orthorhombic VTaGe in Pnma, No. 62; DFT (r2SCAN); V–Ge nearest-neighbor distance: 2.47 angstrom; Ta–Ge nearest-neighbor distance: 2.64 angstrom
cubic Al₁₂RhY₄ in Im3̄m, No. 229; DFT (r2SCAN); Rh–Al nearest-neighbor distance: 2.46 angstrom; distance between nearest aluminum atoms: 2.83 angstrom; Y–Al nearest-neighbor distance: 3.04 angstrom
tetragonal PdCoY₂C in P4/mmm, No. 123; DFT (r2SCAN); Co–C nearest-neighbor distance: 1.80 angstrom; Y–C nearest-neighbor distance: 2.48 angstrom; Y–Pd nearest-neighbor distance: 3.07 angstrom
orthorhombic Cu₅Ge in Cmmm, No. 65; DFT (r2SCAN); distance between nearest copper atoms: 2.51 angstrom; Cu–Ge nearest-neighbor distance: 2.56 angstrom
tetragonal Al₂AuTi₅ in I4/mmm, No. 139; DFT (r2SCAN); distance between nearest aluminum atoms: 2.83 angstrom; Ti–Au nearest-neighbor distance: 2.83 angstrom; distance between nearest titanium atoms: 2.83 angstrom
trigonal ScPt₂Ba₃O₉ in P3̄m1, No. 164; DFT (r2SCAN); Pt–O nearest-neighbor distance: 1.97 angstrom; Sc–O nearest-neighbor distance: 2.09 angstrom; Ba–O nearest-neighbor distance: 2.85 angstrom
orthorhombic RhNi₆V in Amm2, No. 38; DFT (r2SCAN); distance between nearest nickel atoms: 2.47 angstrom; V–Ni nearest-neighbor distance: 2.49 angstrom; V–Rh nearest-neighbor distance: 2.49 angstrom
Rb2MnBr5 in I4mm; r²SCAN+U+rVV10; Mn–Br nearest-neighbor distance: 2.48 angstrom; Rb–Br nearest-neighbor distance: 3.59 angstrom
hexagonal Al₃ZnY₃Si₂ in P6̄2m, No. 189; DFT (r2SCAN); Zn–Al nearest-neighbor distance: 2.69 angstrom; Al–Si nearest-neighbor distance: 2.70 angstrom; Y–Zn nearest-neighbor distance: 2.82 angstrom
cubic RhYSr₂O₆ in Fm3̄m, No. 225; DFT (r2SCAN); Rh–O nearest-neighbor distance: 1.93 angstrom; Y–O nearest-neighbor distance: 2.17 angstrom; Sr–O nearest-neighbor distance: 2.90 angstrom
YRuIn3 in Pm-3m; DFT (r2SCAN); Ru–In nearest-neighbor distance: 2.85 angstrom; distance between nearest indium atoms: 2.98 angstrom; Y–In nearest-neighbor distance: 3.11 angstrom
Y5Co2Si in I4/mcm; DFT (r2SCAN); distance between nearest cobalt atoms: 2.24 angstrom; Y–Co nearest-neighbor distance: 2.87 angstrom; Y–Si nearest-neighbor distance: 3.13 angstrom
cubic Ta₃CaSr₄O₁₂ in Im3̄m, No. 229; DFT (r2SCAN); Ta–O nearest-neighbor distance: 1.92 angstrom; Ca–O nearest-neighbor distance: 2.18 angstrom; Sr–O nearest-neighbor distance: 2.89 angstrom
orthorhombic PtRh₆Cr₅ in Immm, No. 71; DFT (r2SCAN); Cr–Rh nearest-neighbor distance: 2.63 angstrom; Rh–Pt nearest-neighbor distance: 2.69 angstrom
orthorhombic InPt₃Pd₂ in Fddd, No. 70; DFT (r2SCAN); distance between nearest platinum atoms: 2.76 angstrom; Pd–In nearest-neighbor distance: 2.78 angstrom
rhombohedral Pd₇Ba₂ in R3̄m, No. 166; DFT (r2SCAN); distance between nearest palladium atoms: 2.70 angstrom; Ba–Pd nearest-neighbor distance: 3.19 angstrom
La5Ge3P in P63/mcm; DFT (r2SCAN); La–P nearest-neighbor distance: 2.89 angstrom; La–Ge nearest-neighbor distance: 3.21 angstrom
tetragonal InZnSr₆ in I4/mmm, No. 139; DFT (r2SCAN); Sr–In nearest-neighbor distance: 3.46 angstrom; Sr–Zn nearest-neighbor distance: 3.46 angstrom; distance between nearest strontium atoms: 3.79 angstrom
orthorhombic Ir₆TiMg₅ in Immm, No. 71; DFT (r2SCAN); Ti–Ir nearest-neighbor distance: 2.62 angstrom; Mg–Ir nearest-neighbor distance: 2.65 angstrom
cubic GaRhZrMg in F4̄3m, No. 216; DFT (r2SCAN); Mg–Ga nearest-neighbor distance: 2.81 angstrom; Zr–Rh nearest-neighbor distance: 2.81 angstrom
orthorhombic InAgLa₂S₅ in Cmc2₁, No. 36; DFT (r2SCAN); Ag–S nearest-neighbor distance: 2.47 angstrom; In–S nearest-neighbor distance: 2.48 angstrom; La–S nearest-neighbor distance: 2.95 angstrom
La3Ni in Cmcm; DFT (r2SCAN); La–Ni nearest-neighbor distance: 2.88 angstrom
Sr6InRu2O12 in C2/m; DFT (r2SCAN); Ru–O nearest-neighbor distance: 1.93 angstrom; In–O nearest-neighbor distance: 2.11 angstrom; Sr–O nearest-neighbor distance: 2.36 angstrom
orthorhombic AlLiS₂ in Pna2₁, No. 33; DFT (r2SCAN); Al–S nearest-neighbor distance: 2.25 angstrom; Li–S nearest-neighbor distance: 2.43 angstrom
monoclinic NbRb₂Cl₄F₂ in C2/m, No. 12; r²SCAN+rVV10; Nb–F nearest-neighbor distance: 1.91 angstrom; Nb–Cl nearest-neighbor distance: 2.45 angstrom; Rb–F nearest-neighbor distance: 3.06 angstrom
DyNi4As2 in P42/mnm; DFT (r2SCAN); Ni–As nearest-neighbor distance: 2.38 angstrom; Dy–As nearest-neighbor distance: 2.87 angstrom
tetragonal Ga₂Rh₄MnCr in P4/mmm, No. 123; DFT (r2SCAN); Cr–Rh nearest-neighbor distance: 2.59 angstrom; Rh–Ga nearest-neighbor distance: 2.59 angstrom; Mn–Rh nearest-neighbor distance: 2.62 angstrom
Rb4LiPu3O12 in Fmm2; DFT (r2SCAN); Pu–O nearest-neighbor distance: 1.83 angstrom; Li–O nearest-neighbor distance: 2.02 angstrom; Rb–O nearest-neighbor distance: 2.96 angstrom
monoclinic Pd₈MnAs₂ in Cm, No. 8; DFT (r2SCAN); Pd–As nearest-neighbor distance: 2.47 angstrom; Mn–Pd nearest-neighbor distance: 2.63 angstrom
tetragonal Mo₅VTi₂ in I4/mmm, No. 139; DFT (r2SCAN); distance between nearest molybdenum atoms: 2.71 angstrom; Ti–Mo nearest-neighbor distance: 2.71 angstrom; V–Mo nearest-neighbor distance: 2.71 angstrom
orthorhombic Ga₉Pt₂Y₃ in Immm, No. 71; DFT (r2SCAN); distance between nearest gallium atoms: 2.50 angstrom; Pt–Ga nearest-neighbor distance: 2.53 angstrom; Y–Ga nearest-neighbor distance: 3.01 angstrom
tetragonal PdV in P4/mmm, No. 123; DFT (r2SCAN); V–Pd nearest-neighbor distance: 2.74 angstrom